Calculated properties

We ran PBEsol+DMFT on tetragonal IrNiSn₄ (space group P4/mmm) and found that its largest persistent d-electron local moment in the paramagnet is 0.033 μ_B, its instantaneous d-shell moment (maximum over sites) is 0.955 μ_B and its m*/m_band is 1.054.
When RbK3In4Sb4H4 (space group R3m) is calculated with DFT (r2SCAN), the ΔE_mix vs. R3m KInSbH and R3m RbInSbH is 0.370 meV/atom.
When a chlorine-for-sulfur substitution (site 6 of 7) in monoclinic TiMo₃S₇Se (space group Pm) (1 of 28 replaced) is calculated with HSE06+D3(BJ), the average DOS within approximately ±0.4 eV of the Fermi level is 0.162 states/eV per atom.
We ran DFT (r2SCAN) on W substituting for Mn in B2 NiMn (space group Pm-3m) (1 in 16) and found that its substitutional energy is 2.06 eV.
We ran M08-SO on ZnCd7SeTe7 (space group Pmm2) and found that its onset energy of strong light absorption (abs. coeff. 10/μm) is 3.750 eV, its reflectance (589 nm) is 19.21 %, its refractive index n (λ = 589 nm) is 2.560 and its refractive index n (λ = 193 nm) is 3.113.
When the (001) monoclinic BeTlBr₃ surface (space group C2/m) (16.3 Å thick film) is calculated with hybrid DFT (HSE06), the electron affinity is 2.61 eV.
We ran DFT (r2SCAN) on an indium-for-silver substitution (next to 10 Ag and 2 Pd) in trigonal Pd₂Ag₇ (space group P-31m) (1 of 21 replaced) and found that its length of lattice vector a is 5.011 Å, its lattice parameter c is 6.945 Å, its avg. dopant–NN distance (12 neighbors) is 2.894 Å and its volumetric strain based on volume per atom is 0.940 %.
When a sheet of WMo2Se3Te3 (space group Cm) (1 layer) is calculated with HSE06+D3 (remark: doubtful), the electron affinity is 3.35 eV.